| crystal | space group | case | theory | remark | result | experiment |
|---|---|---|---|---|---|---|
| V2AlC MAX phase | P6_3/mmc, hexagonal | carbon-site phosphorus (P_C), 1/8 substitution | r²SCAN | - | unit-cell edge length a 2.928 Å; c 13.14 Å; avg. dopant–NN distance (6 neighbors) 2.172 Å; change in average atomic volume 3.181 % | - |
| Ga2Al2P3As | Cm | (010) surface, 7.8 Å film | RPBE | doubtful: it includes the strain energy of another functional's geometry | surface energy σ 0.56 J/m2 | - |
| InGa2N3 (110) | Cmc2_1, orthorhombic | 9.9 Å thick film | PBEsol+D3(BJ) | - | electron affinity 4.48 eV | - |
| CoNiGeSi (010) | Pmc2_1, orthorhombic | 5.8 Å thick film | PBEsol | - | DOS within ~0.2 eV of E_F 0.501 states/eV per atom | - |
| wurtzite AlN | P63mc | - | LAK | - | calculated minimum direct band gap 5.147 eV | band gap = 6.2 eV (2H, direct) |
| SrN2 | I4/mmm | neutral Sr vacancy, 24-atom cell, N-rich | r2SCAN+D3(BJ) | doubtful: it includes the strain energy of another functional's geometry | E_form 1.08 eV | - |
| phenacite-type Ge3N4 (0001) | - | 7.7 Å thick film | HSE06@PBE | - | calculated energy band gap 2.03 eV | - |
| BiSbTe3 | - | tellurium-site selenium (Se_Te) (next to 2 Bi and 1 Sb) in a sheet, 1/12 substitution | PBEsol | doubtful | valence band maximum below the vacuum level 5.13 eV | - |
| CoAg (11-20) | P-6m2, hexagonal | 5.4 Å thick film | RPBE | doubtful: it includes the strain energy of another functional's geometry | surface energy σ 1.03 J/m2 | - |
| TlSbTe2 (11-20) | R-3m, rhombohedral | 11.2 Å thick film | HSE06 | - | calculated minimum direct band gap 0.548 eV | - |
| CoNiSi2 | Pmc21 | (010) surface, 5.8 Å film | PET-OMat-S (machine-learned potential) | - | surface energy σ 2.89 J/m2 | - |
| Cu3In2AlO6 | C2/m, monoclinic | - | PBE | - | electron effective mass m* 0.53 m_0 | - |